Simulation summary

We ran a mean-field microkinetic model on r2SCAN+rVV10//rev-vdW-DF2 (worse than guessing on published processes) on molybdenum thermal ALD on the Mo(321) surface by alternating MoCl5 and NH3 pulses (doses: 10 Pa for 2 s then 100 Pa for 10 s, with 5 s purges) (remark: this model missed its lab check; every site acts as a step edge in the model; saturation is unsure, as dense layers rebuild the surface; no growth of Mo, with solid MoCl2 favoured; that may be false, as this functional puts deposition too far uphill) and found that its net Mo growth per cycle (100 °C) is 0.00 atoms/nm², its net Mo growth per cycle (200 °C) is 0.00 atoms/nm², its net Mo growth per cycle (300 °C) is 0.00 atoms/nm² and its net Mo growth per cycle (400 °C) is -0.045 atoms/nm².